Relaxed structures from a DFT study of these cases:
- a Si vacancy with added H near the interface of SiO2 on Si0.75Ge0.25(001) strained to Si
- a Si vacancy near the interface of SiO2 on Si0.75Ge0.25(001) strained to Si

They can include metastable forms and reference structures, such as a clean host or a free molecule. Learned potentials proposed many of the starting structures, and made any amorphous part.

A periodic cell (Ge20H7O69Si112, charge +1), relaxed in r2SCAN:
208
Lattice="10.8886 0 0 0 10.8886 0 0.5327 0.1803 30.2467" pbc="T T T"
O 2.808 8.202 0.145
O 8.328 2.717 0.242
Si 4.396 4.122 0.631
Si 1.647 7.106 0.577
Si 3.931 9.323 0.613
Si 1.275 1.287 0.699
Si 7.248 1.575 0.75
Si 7.448 7.383 0.746
Si 9.136 9.108 0.732
Si 9.444 3.788 0.823
Si 2.804 5.422 1.834
Si 5.576 8.209 1.927
Si 2.824 0.046 1.955
Si 5.682 2.778 2.044
Si 8.323 5.534 1.954
Si 0.088 8.207 1.952
Si 8.288 10.856 2.081
Si 0.048 2.619 2.168
Si 4.199 6.782 3.24
Si 4.214 1.409 3.31
Si 1.501 4.079 3.308
Si 1.464 9.556 3.322
Si 7.004 4.162 3.379
Si 9.697 6.814 3.371
Si 6.846 9.559 3.391
Si 9.611 1.284 3.501
Si 2.865 8.178 4.633
Si 2.877 2.766 4.696
Ge 5.535 5.455 4.721
Si 8.288 8.201 4.699
Ge 5.505 0.03 4.776
Si 8.313 2.767 4.761
Ge 0.141 5.413 4.752
Ge 0.121 10.823 4.819
Ge 1.519 1.391 6.125
Si 4.202 4.085 6.133
Ge 1.539 6.839 6.116
Ge 6.933 6.851 6.129
Si 4.141 9.508 6.117
Ge 6.928 1.429 6.153
Si 9.665 4.059 6.169
Si 9.601 9.494 6.176
Si 0.134 2.711 7.543
Si 5.548 2.766 7.54
Si 2.888 5.447 7.52
Si 8.3 5.439 7.496
Si 5.519 8.204 7.508
Si 10.997 8.161 7.504
Si 2.841 10.879 7.519
Si 8.288 10.919 7.53
Si 6.885 9.571 8.844
Si 4.184 1.386 8.862
Si 9.642 1.379 8.926
Si 1.551 4.042 8.852
Si 6.956 4.098 8.883
Si 4.2 6.834 8.911
Si 9.65 6.797 8.85
Si 1.466 9.515 8.864
Si 8.262 8.202 10.135
Ge 11.04 5.38 10.188
Si 2.897 2.731 10.286
Si 8.315 2.79 10.291
Ge 5.584 5.441 10.29
Si 2.812 8.194 10.261
Ge 10.997 10.842 10.3
Ge 5.514 10.924 10.273
Si 9.564 9.433 11.61
Ge 1.522 1.365 11.686
Ge 6.902 1.452 11.68
Si 4.233 4.083 11.708
Si 9.7 4.128 11.682
Ge 1.46 6.77 11.656
Ge 7.006 6.877 11.652
Si 4.12 9.567 11.655
Si 10.608 7.796 12.946
Si 8.257 10.862 12.946
Si 8.653 5.787 13.016
Si 5.506 8.218 12.951
Si 11.036 2.735 13.051
Si 2.889 5.437 13.072
Si 2.767 10.812 13.144
Si 5.643 2.873 13.171
Si 9.616 1.304 14.269
Si 1.204 9.219 14.26
Si 6.846 9.563 14.299
Si 1.563 4.041 14.429
Si 4.245 6.89 14.376
Si 4.219 1.41 14.509
Si 7.21 4.345 14.451
H 10.107 6.221 15.466
Si 10.874 10.694 15.563
Si 8.424 2.722 15.706
Si 2.731 8.137 15.681
Ge 5.793 5.738 15.81
Ge 5.625 10.912 15.947
Si 3.076 2.94 15.97
Ge 0.284 5.264 16.034
Si 7.921 8.512 16.041
O 1.13 0.75 16.276
Si 3.917 9.616 17.037
Si 10.142 3.457 17.123
Si 4.256 4.6 17.099
Si 7.343 1.242 17.172
Si 1.862 6.565 17.202
Si 9.422 9.849 17.18
O 2.381 2.503 17.437
Si 0.892 1.837 17.464
Ge 6.834 7.142 17.578
O 8.479 0.194 17.739
O 3.119 5.636 17.687
H 3.055 10.566 17.788
O 5.058 4.033 18.388
O 10.006 8.985 18.439
O 6.799 2.059 18.463
H 9.699 3.763 18.498
O 1.144 7.25 18.492
Si 5.217 8.562 18.637
O 0.46 1.028 18.795
Si 6.35 3.45 19.15
O 7.588 4.509 19.161
O 9.607 6.448 19.182
Si 10.657 7.701 19.208
Si 8.04 6.055 19.429
O 5.85 9.858 19.429
O 4.612 7.569 19.786
Si 11.009 1.185 20.375
O 5.892 3.143 20.647
O 9.411 1.143 20.701
O 11.043 8.154 20.704
O 0.74 2.596 20.826
O 4.691 0.818 21.039
O 7.775 6.361 21.004
Si 5.651 10.416 20.952
O 0.777 10.766 21.082
O 3.304 3.003 21.235
Si 4.521 7.694 21.41
Si 4.752 2.372 21.495
O 7.098 10.856 21.478
O 1.609 4.977 21.616
Si 10.975 9.433 21.701
Si 8.629 0.261 21.834
Si 1.812 3.356 21.765
O 3.007 7.311 21.813
O 4.955 9.213 21.797
O 9.401 9.732 21.952
O 5.506 6.663 22.152
Si 7.004 6.133 22.429
Si 2.32 6.064 22.586
O 7.002 4.574 22.883
O 5.234 2.548 23.029
O 0.827 9.111 23.086
O 8.687 1.037 23.238
O 1.524 2.812 23.255
O 3.484 5.241 23.35
O 7.64 7.008 23.628
O 1.31 6.621 23.709
Si 6.224 3.53 23.864
H 1.96 3.209 24.016
Si 0.648 7.995 24.241
O 9.985 7.708 24.47
Si 8.088 1.228 24.722
O 7.218 2.595 24.723
O 5.357 4.402 24.915
Si 3.922 5.131 24.895
Si 8.546 7.224 24.955
O 7.192 10.811 25.122
O 2.757 4.2 25.54
O 4.024 6.593 25.561
O 1.307 8.509 25.603
O 9.339 1.427 25.726
O 8.668 5.812 25.753
O 7.962 8.388 25.924
O 5.441 8.841 25.929
H 2.756 10.553 25.999
Si 6.881 9.577 26.14
O 0.753 2.701 26.372
Si 4.547 7.681 26.647
Si 2.122 9.413 26.67
Si 2.026 3.577 26.839
Si 10.154 2.238 26.856
O 9.343 3.605 27.2
Si 8.947 5.182 27.221
O 3.268 8.43 27.302
O 3.095 2.627 27.586
O 6.917 10.215 27.635
O 5.257 4.176 27.655
O 5.417 6.853 27.747
O 1.619 4.804 27.798
O 1.105 9.975 27.799
O 10.163 6.032 27.907
O 5.359 1.47 27.966
O 10.347 1.2 28.093
O 7.593 5.342 28.082
Si 4.549 2.837 28.252
Si 6.008 5.459 28.329
Si 6.145 0.256 28.709
Si 0.567 5.55 28.766
Si 11.015 10.782 28.799
O 9.903 9.758 29.401
O 1.365 6.758 29.49
O 5.098 10.212 29.526
H 7.7 7.325 29.558
O 7.214 0.955 29.693
O 4.409 3.127 29.844
O 10.915 4.476 29.839
O 5.741 5.39 29.936
H 2.329 2.408 29.953
O 0.931 0.356 30.12

A periodic cell (Ge20H7O69Si112, net moment 1 μB), relaxed in r2SCAN:
208
Lattice="10.8886 0 0 0 10.8886 0 0.5327 0.1803 30.2467" pbc="T T T"
O 2.808 8.209 0.15
O 8.322 2.721 0.244
Si 4.402 4.124 0.643
Si 1.651 7.113 0.595
Si 3.933 9.329 0.622
Si 1.282 1.287 0.706
Si 9.142 9.113 0.744
Si 7.246 1.577 0.761
Si 9.441 3.787 0.832
Si 7.452 7.388 0.753
Si 2.809 5.426 1.844
Si 5.579 8.213 1.932
Si 2.828 0.051 1.966
Si 8.321 5.534 1.961
Si 0.092 8.216 1.969
Si 5.683 2.781 2.058
Si 8.29 10.861 2.089
Si 0.045 2.615 2.172
Si 4.212 1.415 3.324
Si 1.497 4.081 3.312
Si 4.202 6.789 3.253
Si 1.47 9.569 3.341
Si 7.001 4.166 3.396
Si 9.691 6.818 3.374
Si 6.847 9.563 3.397
Si 9.611 1.289 3.514
Si 2.87 8.186 4.649
Si 2.871 2.773 4.707
Ge 5.531 5.463 4.739
Si 8.282 8.199 4.706
Ge 5.506 0.032 4.782
Si 8.313 2.771 4.774
Ge 0.139 5.424 4.75
Ge 0.123 10.836 4.838
Si 4.19 4.093 6.149
Ge 1.536 6.844 6.121
Si 4.15 9.518 6.137
Ge 1.513 1.415 6.152
Ge 6.931 1.419 6.162
Si 9.66 4.082 6.171
Ge 6.919 6.867 6.153
Si 9.609 9.482 6.176
Si 5.549 2.767 7.532
Si 2.869 5.459 7.538
Si 8.301 5.46 7.505
Si 11.005 8.163 7.519
Si 2.841 10.889 7.527
Si 8.29 10.888 7.524
Si 11.012 2.756 7.557
Si 5.509 8.212 7.553
Si 4.187 1.397 8.86
Si 9.634 1.377 8.883
Si 1.521 4.094 8.902
Si 6.947 4.111 8.866
Si 4.152 6.849 8.95
Si 9.655 6.807 8.875
Si 1.479 9.519 8.878
Si 6.917 9.55 8.889
Si 8.291 2.758 10.236
Si 8.312 8.191 10.212
Si 2.898 2.759 10.27
Ge 11.007 5.431 10.282
Ge 5.573 5.451 10.271
Si 2.758 8.196 10.348
Ge 5.519 10.922 10.258
Ge 11.011 10.887 10.257
Si 9.602 9.543 11.614
Ge 1.563 1.362 11.657
Ge 6.851 1.5 11.657
Si 9.68 4.026 11.652
Si 4.207 4.122 11.694
Ge 7.012 6.824 11.672
Si 4.17 9.557 11.663
Ge 1.343 6.841 11.833
Si 8.218 10.926 12.88
Si 11.075 2.71 13.018
Si 8.364 5.369 13.011
Si 5.583 8.223 12.957
Si 2.903 5.482 13.086
Si 2.882 10.887 13.115
Si 5.537 2.841 13.17
Si 10.67 8.195 13.222
Si 9.643 1.282 14.21
Si 1.445 9.424 14.3
Si 7.005 9.506 14.282
Si 1.591 4.043 14.386
Si 4.318 6.898 14.388
Si 4.231 1.389 14.531
Si 7.049 4.149 14.514
Si 8.857 8.179 15.042
H 8.506 6.745 15.202
Si 10.948 10.752 15.556
Si 8.438 2.62 15.699
Si 2.825 8.145 15.707
Ge 11.156 5.373 15.82
Ge 5.67 10.842 15.836
Si 3.088 2.968 15.939
Ge 5.897 5.811 15.857
O 1.071 0.91 16.301
Si 9.456 9.576 16.929
Si 10.115 3.616 16.993
Si 7.37 1.07 17.101
Si 4.323 4.601 17.073
Si 1.894 6.521 17.141
Si 4.019 9.606 17.055
O 2.374 2.621 17.431
Si 0.854 2.019 17.457
O 8.363 10.69 17.482
Ge 7.004 7.236 17.602
O 3.149 5.593 17.667
H 3.13 10.599 17.721
O 5.122 3.862 18.284
H 9.659 3.969 18.346
O 10.013 8.796 18.252
O 6.936 1.913 18.441
O 1.17 7.116 18.474
Si 5.344 8.588 18.65
O 0.367 1.221 18.78
Si 6.406 3.308 19.09
Si 10.663 7.588 19.129
O 7.593 4.42 19.172
O 9.634 6.33 19.216
Si 8.043 5.977 19.422
O 5.92 9.885 19.495
O 4.691 7.584 19.781
Si 10.942 1.252 20.362
O 5.889 3.016 20.579
O 11.025 8.161 20.596
O 9.346 1.199 20.713
O 0.69 2.618 20.91
O 7.809 6.285 21.013
Si 5.637 10.42 21.002
O 0.703 10.783 20.98
O 4.605 0.769 21.076
O 3.287 3.013 21.194
Si 4.564 7.679 21.398
Si 4.72 2.34 21.459
O 1.605 4.983 21.645
Si 10.918 9.435 21.582
O 7.035 10.95 21.591
Si 8.602 0.275 21.835
Si 1.817 3.364 21.786
O 3.042 7.297 21.783
O 4.983 9.188 21.838
O 9.336 9.72 21.828
O 5.531 6.639 22.158
Si 7.026 6.096 22.421
Si 2.335 6.082 22.582
O 7.001 4.539 22.882
O 5.196 2.552 22.994
O 0.759 9.129 22.98
O 8.774 0.966 23.28
O 1.595 2.814 23.286
O 3.485 5.252 23.362
O 7.67 6.97 23.625
O 1.331 6.679 23.692
Si 6.205 3.495 23.84
H 2.038 3.231 24.033
Si 0.644 8.057 24.18
O 9.998 7.744 24.488
Si 8.104 1.199 24.725
O 7.202 2.541 24.676
O 5.352 4.361 24.912
Si 3.933 5.12 24.899
Si 8.565 7.217 24.95
O 7.206 10.785 25.133
O 1.34 8.641 25.498
O 2.758 4.207 25.553
O 4.053 6.578 25.57
O 9.321 1.438 25.761
O 8.714 5.808 25.751
O 7.947 8.358 25.931
O 5.432 8.844 25.955
H 2.818 10.612 26.073
Si 6.882 9.561 26.155
O 0.748 2.71 26.392
Si 4.535 7.678 26.658
Si 2.13 9.453 26.65
Si 10.15 2.247 26.88
Si 2.026 3.584 26.852
O 9.343 3.616 27.228
Si 8.956 5.195 27.23
O 3.231 8.414 27.276
O 3.098 2.634 27.595
O 6.922 10.21 27.645
O 5.261 4.183 27.661
O 1.62 4.813 27.809
O 5.391 6.863 27.778
O 1.081 9.976 27.77
O 10.166 6.044 27.929
O 5.364 1.473 27.968
O 10.349 1.211 28.116
O 7.587 5.372 28.064
Si 4.555 2.842 28.259
Si 6.006 5.469 28.339
Si 6.146 0.257 28.715
Si 0.57 5.554 28.785
Si 11.02 10.783 28.8
O 9.911 9.763 29.411
O 1.366 6.761 29.509
O 5.093 10.216 29.526
H 7.706 7.337 29.563
O 7.211 0.958 29.701
O 4.418 3.131 29.849
O 10.916 4.473 29.847
O 5.757 5.385 29.946
H 2.334 2.418 29.968
O 0.967 0.347 30.104

A periodic cell (Ge20H7O69Si112, net moment 1 μB), relaxed in r2SCAN:
208
Lattice="10.8886 0 0 0 10.8886 0 0.5327 0.1803 30.2467" pbc="T T T"
O 2.82 8.193 0.145
O 8.334 2.704 0.239
Si 4.403 4.115 0.63
Si 1.661 7.099 0.588
Si 3.939 9.316 0.621
Si 1.282 1.276 0.705
Si 7.453 7.374 0.746
Si 9.143 9.099 0.734
Si 7.253 1.564 0.753
Si 9.447 3.775 0.826
Si 2.814 5.413 1.84
Si 5.584 8.199 1.932
Si 2.829 0.035 1.96
Si 5.685 2.767 2.041
Si 8.322 5.519 1.951
Si 0.097 8.201 1.953
Si 8.294 10.845 2.083
Si 0.051 2.608 2.171
Si 4.207 6.772 3.25
Si 4.218 1.4 3.31
Si 1.504 4.069 3.311
Si 1.473 9.549 3.332
Si 7.004 4.147 3.385
Si 9.703 6.799 3.357
Si 6.856 9.545 3.396
Si 9.617 1.272 3.507
Si 2.873 8.168 4.643
Si 2.879 2.754 4.696
Ge 0.139 5.409 4.747
Ge 5.537 5.441 4.732
Si 8.302 8.177 4.693
Si 8.314 2.75 4.767
Ge 0.128 10.815 4.83
Ge 5.51 10.906 4.773
Ge 1.525 1.389 6.138
Si 4.193 4.07 6.141
Ge 1.535 6.83 6.116
Ge 6.95 6.833 6.131
Si 4.157 9.497 6.127
Ge 6.931 1.402 6.16
Si 9.664 4.055 6.165
Si 9.616 9.463 6.173
Si 5.545 2.745 7.536
Si 11.02 2.721 7.54
Si 2.867 5.438 7.52
Si 8.303 5.42 7.511
Si 11.011 8.149 7.525
Si 5.549 8.189 7.51
Si 2.849 10.868 7.523
Si 8.293 10.869 7.52
Si 9.641 1.35 8.878
Si 4.186 1.372 8.87
Si 1.52 4.061 8.881
Si 6.942 4.069 8.885
Si 4.202 6.824 8.88
Si 9.655 6.783 8.867
Si 1.488 9.511 8.885
Si 6.918 9.53 8.882
Si 8.297 8.155 10.204
Si 2.883 2.732 10.272
Si 8.29 2.7 10.25
Ge 5.551 5.428 10.262
Ge 11.007 5.392 10.256
Si 2.868 8.194 10.265
Ge 5.525 10.898 10.27
Ge 11.004 10.868 10.282
Si 9.648 4.008 11.636
Ge 6.953 6.818 11.65
Si 9.602 9.472 11.622
Ge 1.534 1.373 11.693
Ge 6.892 1.398 11.708
Si 4.213 4.067 11.697
Ge 1.518 6.786 11.656
Si 4.178 9.555 11.698
Si 8.308 5.373 12.976
Si 10.98 8.142 12.952
Si 5.583 8.218 13.013
Si 8.243 10.807 12.987
Si 11.027 2.728 13.055
Si 2.904 5.439 13.076
Si 2.858 10.894 13.144
Si 5.554 2.797 13.164
H 9.266 6.269 13.684
Si 9.611 1.281 14.258
Si 1.413 9.422 14.334
Si 1.447 4.171 14.42
Si 4.272 6.883 14.387
Si 6.997 9.432 14.439
Si 4.181 1.436 14.542
Si 7.006 4.15 14.505
Si 10.9 10.755 15.61
Si 8.4 2.664 15.71
Si 2.806 8.155 15.717
Ge 10.979 5.562 15.882
Ge 5.793 5.749 15.856
Si 8.417 8.131 15.898
Ge 5.636 10.898 15.896
Si 2.998 3.031 15.968
O 1.064 0.934 16.285
Si 10.078 3.663 17.011
Si 4.22 4.637 17.112
Si 3.987 9.617 17.075
Si 7.33 1.177 17.167
Si 1.816 6.596 17.181
Si 9.449 9.768 17.161
Si 0.806 2.028 17.454
O 2.319 2.64 17.46
Ge 6.964 7.188 17.528
O 3.053 5.644 17.697
O 8.404 10.936 17.69
H 3.076 10.562 17.783
H 9.608 3.941 18.381
O 5.025 3.993 18.371
O 6.807 2.028 18.458
O 1.137 7.257 18.507
O 10.032 9.018 18.505
Si 5.347 8.576 18.623
O 11.21 1.208 18.764
Si 6.328 3.42 19.129
O 7.555 4.488 19.186
O 9.604 6.444 19.217
Si 10.651 7.697 19.227
Si 8.023 6.042 19.409
O 5.931 9.873 19.465
O 4.748 7.552 19.767
Si 10.926 1.247 20.353
O 5.852 3.115 20.627
O 9.336 1.195 20.718
O 11.045 8.139 20.733
O 0.675 2.624 20.878
O 4.642 0.802 21.036
O 7.763 6.348 20.997
Si 5.64 10.425 20.967
O 0.706 10.794 20.987
O 3.26 2.994 21.242
Si 4.562 7.684 21.376
Si 4.713 2.36 21.48
O 1.587 4.991 21.618
O 7.042 10.914 21.577
O 3.035 7.295 21.73
Si 10.939 9.465 21.654
Si 8.596 0.284 21.85
Si 1.778 3.371 21.782
O 4.946 9.208 21.793
O 9.359 9.746 21.902
O 5.514 6.671 22.19
Si 7.013 6.122 22.421
Si 2.321 6.095 22.547
O 6.994 4.561 22.878
O 5.202 2.546 23.015
O 0.793 9.205 23.058
O 8.727 1.02 23.274
O 1.505 2.849 23.284
O 3.462 5.265 23.342
O 7.676 6.984 23.621
O 1.327 6.708 23.655
Si 6.2 3.519 23.845
H 1.962 3.252 24.03
Si 0.655 8.071 24.199
O 10.004 7.755 24.475
Si 8.082 1.227 24.733
O 7.192 2.58 24.707
O 5.337 4.397 24.898
Si 3.909 5.139 24.88
Si 8.573 7.231 24.944
O 7.187 10.808 25.132
O 2.743 4.212 25.534
O 4.02 6.594 25.561
O 1.339 8.585 25.552
O 8.721 5.823 25.75
O 9.312 1.441 25.76
O 7.958 8.378 25.918
O 5.438 8.837 25.936
Si 6.88 9.568 26.143
H 2.799 10.596 26.05
O 0.75 2.699 26.38
Si 4.538 7.678 26.649
Si 2.135 9.443 26.666
Si 2.026 3.578 26.836
Si 10.151 2.245 26.874
O 9.354 3.621 27.219
Si 8.963 5.199 27.225
O 3.257 8.43 27.296
O 3.106 2.63 27.57
O 5.276 4.167 27.649
O 6.919 10.202 27.64
O 1.62 4.801 27.801
O 5.399 6.848 27.753
O 1.097 9.98 27.788
O 10.172 6.043 27.929
O 5.361 1.461 27.966
O 10.35 1.207 28.109
O 7.594 5.367 28.06
Si 4.557 2.834 28.246
Si 6.012 5.458 28.325
Si 6.148 0.248 28.712
Si 0.576 5.545 28.779
Si 11.015 10.781 28.803
O 9.905 9.754 29.401
O 1.38 6.748 29.5
O 5.102 10.206 29.529
H 7.701 7.326 29.557
O 7.22 0.949 29.69
O 4.409 3.128 29.834
O 10.923 4.464 29.843
O 5.754 5.379 29.931
H 2.335 2.394 29.954
O 0.941 0.344 30.12

A periodic cell (Ge20H7O69Si112, net moment 1 μB), relaxed in r2SCAN:
208
Lattice="10.8886 0 0 0 10.8886 0 0.5327 0.1803 30.2467" pbc="T T T"
O 2.823 8.195 0.146
O 8.341 2.711 0.247
Si 4.414 4.119 0.638
Si 1.663 7.1 0.586
Si 3.944 9.318 0.622
Si 1.291 1.282 0.708
Si 9.152 9.105 0.74
Si 7.26 1.569 0.758
Si 9.457 3.781 0.832
Si 7.466 7.377 0.754
Si 2.822 5.417 1.841
Si 5.593 8.204 1.933
Si 2.837 0.038 1.964
Si 8.34 5.528 1.963
Si 0.105 8.201 1.959
Si 5.697 2.774 2.051
Si 8.302 10.851 2.088
Si 0.062 2.612 2.175
Si 4.218 6.775 3.249
Si 4.23 1.402 3.318
Si 1.519 4.07 3.316
Si 1.481 9.547 3.332
Si 7.022 4.154 3.389
Si 9.716 6.806 3.38
Si 6.864 9.551 3.401
Si 9.628 1.276 3.51
Si 2.883 8.168 4.642
Si 2.895 2.757 4.706
Ge 5.554 5.448 4.73
Si 8.308 8.191 4.709
Si 8.331 2.758 4.77
Ge 0.161 5.405 4.761
Ge 0.138 10.815 4.828
Ge 5.523 10.911 4.785
Ge 1.538 1.381 6.136
Si 4.223 4.075 6.143
Ge 1.563 6.827 6.127
Ge 6.956 6.84 6.141
Si 4.161 9.498 6.128
Ge 6.949 1.417 6.164
Si 9.686 4.048 6.178
Si 9.623 9.483 6.187
Si 5.57 2.756 7.549
Si 2.914 5.438 7.531
Si 8.323 5.426 7.506
Si 0.133 8.148 7.514
Si 5.543 8.196 7.517
Si 2.86 10.868 7.529
Si 8.308 10.904 7.541
Si 0.152 2.699 7.55
Si 4.205 1.375 8.87
Si 9.661 1.364 8.936
Si 1.571 4.033 8.856
Si 6.979 4.084 8.895
Si 4.231 6.827 8.923
Si 9.67 6.787 8.86
Si 1.489 9.502 8.879
Si 6.905 9.56 8.863
Ge 11.064 5.372 10.19
Si 8.283 8.187 10.151
Si 2.917 2.721 10.284
Si 8.331 2.767 10.304
Ge 5.623 5.441 10.302
Si 2.852 8.191 10.276
Ge 11.007 10.82 10.308
Ge 5.532 10.918 10.288
Si 9.576 9.415 11.634
Ge 1.55 1.335 11.676
Ge 6.925 1.429 11.708
Si 4.266 4.072 11.697
Si 9.731 4.103 11.678
Ge 1.498 6.761 11.652
Ge 7.047 6.863 11.688
Si 4.166 9.549 11.688
Si 10.655 7.766 12.946
Si 11.065 2.704 13.029
Si 8.723 5.754 13.034
Si 5.575 8.225 12.995
Si 8.244 10.812 12.986
Si 2.929 5.428 13.054
Si 2.79 10.809 13.149
Si 5.655 2.873 13.174
Si 9.618 1.295 14.247
Si 1.214 9.227 14.272
Si 1.572 4.047 14.387
Si 4.268 6.89 14.372
Si 6.868 9.545 14.43
Si 4.212 1.435 14.522
Si 7.215 4.347 14.461
H 9.039 7.299 15.4
Si 10.86 10.704 15.571
Si 8.416 2.704 15.688
Si 2.753 8.147 15.671
Ge 11.121 5.341 15.838
Ge 5.809 5.762 15.835
Si 3.06 2.97 15.943
Ge 5.575 10.942 15.914
Si 8.128 8.32 15.988
O 1.102 0.796 16.26
Si 10.14 3.547 17.025
Si 3.895 9.641 17.049
Si 7.301 1.226 17.142
Si 4.24 4.614 17.078
Si 1.827 6.562 17.127
Si 9.394 9.821 17.162
Si 0.863 1.905 17.426
O 2.366 2.537 17.416
Ge 6.819 7.209 17.597
O 8.403 0.139 17.698
O 3.077 5.634 17.651
H 2.975 10.576 17.75
O 6.795 2.068 18.44
H 9.702 3.908 18.389
O 5.028 4.032 18.378
O 1.097 7.223 18.427
O 10.02 9.034 18.463
Si 5.209 8.586 18.629
O 0.404 1.118 18.767
Si 6.331 3.453 19.125
O 7.566 4.514 19.165
O 9.571 6.472 19.172
Si 10.639 7.705 19.174
Si 7.999 6.074 19.404
O 5.839 9.877 19.449
O 4.589 7.598 19.788
Si 10.974 1.212 20.349
O 5.871 3.135 20.626
O 9.38 1.163 20.7
O 11.063 8.139 20.675
O 0.709 2.605 20.851
O 7.763 6.368 20.997
Si 5.631 10.425 20.963
O 0.747 10.774 21.021
O 4.659 0.819 21.057
O 3.282 3.015 21.231
Si 4.512 7.707 21.404
Si 4.732 2.38 21.48
O 7.069 10.88 21.512
O 1.59 4.984 21.633
Si 10.963 9.433 21.643
Si 8.616 0.257 21.821
Si 1.794 3.363 21.771
O 3.001 7.319 21.822
O 4.945 9.22 21.818
O 9.383 9.722 21.892
O 5.494 6.673 22.157
Si 6.995 6.141 22.413
Si 2.309 6.076 22.589
O 6.993 4.582 22.873
O 5.213 2.565 23.017
O 0.807 9.134 23.042
O 8.715 0.996 23.248
O 1.523 2.82 23.267
O 3.469 5.247 23.358
O 7.638 7.004 23.625
O 1.301 6.646 23.711
Si 6.217 3.533 23.845
H 1.973 3.221 24.018
Si 0.64 8.033 24.21
O 9.979 7.749 24.461
Si 8.091 1.223 24.713
O 7.218 2.587 24.689
O 5.359 4.401 24.91
Si 3.924 5.13 24.894
Si 8.55 7.233 24.942
O 7.188 10.814 25.131
O 2.765 4.197 25.548
O 4.029 6.591 25.564
O 1.31 8.567 25.562
O 9.33 1.438 25.731
O 8.702 5.825 25.745
O 7.953 8.383 25.924
O 5.434 8.846 25.943
H 2.781 10.578 26.021
Si 6.878 9.577 26.145
O 0.757 2.698 26.38
Si 4.539 7.681 26.651
Si 2.123 9.433 26.659
Si 2.031 3.575 26.845
Si 10.153 2.243 26.859
O 9.35 3.617 27.2
Si 8.958 5.195 27.216
O 3.25 8.427 27.29
O 3.101 2.627 27.594
O 6.923 10.212 27.641
O 5.264 4.176 27.655
O 1.621 4.805 27.798
O 5.402 6.855 27.758
O 1.099 9.985 27.786
O 10.17 6.038 27.92
O 5.366 1.468 27.97
O 10.341 1.204 28.096
O 7.593 5.359 28.058
Si 4.558 2.836 28.257
Si 6.011 5.462 28.328
Si 6.153 0.255 28.716
Si 0.575 5.548 28.775
Si 11.018 10.788 28.799
O 9.915 9.759 29.407
O 1.377 6.751 29.499
O 5.106 10.211 29.531
H 7.721 7.319 29.565
O 7.223 0.955 29.697
O 4.425 3.127 29.847
O 10.924 4.467 29.841
O 5.76 5.383 29.936
H 2.352 2.407 29.969
O 0.948 0.362 30.11
